Simulation summary

| Crystal | Symmetry | Functional | Result | lab value |
|---|---|---|---|---|
| CoZrSbO6 | P42nm, No. 102 | r2SCAN+U | average volume per atom 11.6 Å3/atom | - |
| Nb8Al | Fmmm, No. 69 | DFT (r2SCAN) | CIELAB lightness L* 82; color coordinate a* 2; CIELAB b* 8; C* 8 | - |
| RbK2Ag3P2 | R-3m | r2SCAN+rVV10 shifted to the HSE06 gap | ordinary index no at 589 nm (E ⊥ c) 3.53; real part of the refractive index for E ∥ c at 589 nm 2.97 | - |
| NpOCl | R-3m | r2SCAN+rVV10 | main component Vzz of the EFG tensor at O 0.75 ×10²¹ V/m²; (Vxx − Vyy)/Vzz at the O site 0.61; absolute value of the nuclear quadrupole coupling constant of oxygen 0.462 MHz; highest O NQR frequency 0.130 MHz; main component Vzz of the EFG tensor at Cl 1.04 ×10²¹ V/m²; (Vxx − Vyy)/Vzz at the Cl site 0.29 | - |
| PdCu7 | Fm-3m, No. 225 | DFT (r2SCAN) | ε2 at 3 eV excluding the intraband (Drude) term 7.5; ε2 at 5 eV excluding the intraband (Drude) term 5.9 | - |
| Rb2AgSrI5 | Cmc21, No. 36 | r2SCAN+rVV10 | main component Vzz of the EFG tensor at Ag 6.55 ×10²¹ V/m²; (Vxx − Vyy)/Vzz at the Ag site 0.39; main component Vzz of the EFG tensor at Sr -2.02 ×10²¹ V/m²; (Vxx − Vyy)/Vzz at the Sr site 0.69; absolute value of the nuclear quadrupole coupling constant of strontium 14.9 MHz; highest Sr NQR frequency 2.38 MHz | - |
| Sc2AgSn | Fm-3m, No. 225 | DFT (r2SCAN) | R at λ = 450 nm 41 %; R at λ = 550 nm 43 %; R at λ = 633 nm 50 %; R at λ = 650 nm 50 % | - |
| Zr23S32 | P1, No. 1 | hybrid DFT (HSE06) | theoretical band gap 0.00 eV | - |
| Mg3Rh3Ge | R-3m | DFT (r2SCAN) | ρλ along the worst axis 30.6 ×10⁻¹⁶ Ω m² | - |
| La2Pt3Au4 | Fmmm, No. 69 | DFT (r2SCAN) | ε2 at 3 eV excluding the intraband (Drude) term 12; ε2 at 5 eV excluding the intraband (Drude) term 8.5 | - |
| Cs2Cu3HfF12 | R-3m | DFT (r2SCAN) | μ_0M_s 0.039 T | - |
| Ba2Sr6Ir | Fm-3m | DFT (r2SCAN) | density of electronic states at εF 0.81 per eV per atom | - |
| Ti4Ni2As3 | Amm2, No. 38 | DFT (r2SCAN) | formation energy -0.86 eV per atom | - |
| DyRhZn | Pnma, No. 62 | DFT (r2SCAN) | real relative permittivity (n² − k²) at 633 nm -1.4; imaginary relative permittivity (2nk) at 633 nm 23 | - |
| Ca4MgZn5 | P4/mmm, No. 123 | DFT (r2SCAN) | R at λ = 450 nm 63 %; R at λ = 550 nm 58 %; R at λ = 633 nm 62 %; R at λ = 650 nm 65 % | - |
| NpOCl2 | Immm, No. 71 | r2SCAN+rVV10 shifted to the HSE06 gap | direct-transition absorption onset at α = 1 × 10⁴ cm⁻¹ 3.66 eV; theoretical absorption onset relative to the band gap 0.19 eV; direct-transition absorption onset at α = 10 × 10⁴ cm⁻¹ 3.82 eV; direct absorption coefficient at 589 nm 0.00 per μm; theoretical maximum power conversion efficiency of a 0.5 μm thick solar cell from direct absorption 0.6 % | - |
| Na3YSc2Se6 | C2/m, No. 12 | r2SCAN shifted to the HSE06 gap | theoretical absorption onset relative to the band gap 0.74 eV; direct-transition absorption onset at α = 10 × 10⁴ cm⁻¹ 3.23 eV; direct absorption coefficient at 589 nm 0.00 per μm; theoretical maximum power conversion efficiency of a 0.5 μm thick solar cell from direct absorption 2.5 % | - |
| Na2MnTe3 | C2/m | r2SCAN+rVV10 | mean Bader charge on sodium atoms 0.84 e; mean Bader charge on manganese atoms 0.94 e; mean Bader charge on tellurium atoms -0.87 e | - |
| Ag3Ga8Al2 | C2/m | DFT (r2SCAN) | 3p-projected electron count per Al site in the occupied bands 1.9; normalized first moment of the occupied Al 3p projected density of states about EF -4.57 eV | - |
| C13H15BrNO5Re | P-1, No. 2 | r2SCAN+rVV10 | conduction-band effective mass 13.00 m_0 | - |
| paraelectric antimony sulfoiodide | - | r2SCAN+rVV10 shifted to the HSE06 gap | long-wavelength limit of the optical refractive index n∞ 3.08; ion-clamped dielectric constant 9.49; 589 nm refractive index 3.63; zero-frequency electronic birefringence Δn(0) 0.625; refractive-index anisotropy at 589 nm 0.983; direct-transition absorption onset at α = 1 × 10⁴ cm⁻¹ 2.42 eV | SbSI (phase not stated): refractive index 3.2 (single crystal, middle principal value, typical value), electronic permittivity 10 (along c, 295 K) |
| La4IrNSe2 | P2/m, No. 10 | r2SCAN+rVV10 | mean imaginary part of the interband dielectric function from 800 to 2500 nm 8.5 | - |
| LaCoHf2N4 | Cmcm, No. 63 | DFT (r2SCAN) | absolute value of the nuclear quadrupole coupling constant of cobalt 23.2 MHz; highest Co NQR frequency 4.50 MHz; main component Vzz of the EFG tensor at Hf 7.39 ×10²¹ V/m²; (Vxx − Vyy)/Vzz at the Hf site 0.62; absolute value of the nuclear quadrupole coupling constant of hafnium 602 MHz; highest Hf NQR frequency 124 MHz | - |
| SrYb(CN2)Br2 | Cm, No. 8 | DFT (r2SCAN) | E_hull 34 meV/atom; energy of cohesion 4.94 eV per atom; density 5.10 g/cm3; ΔHf (incl. SOC) -1.538 eV per atom | - |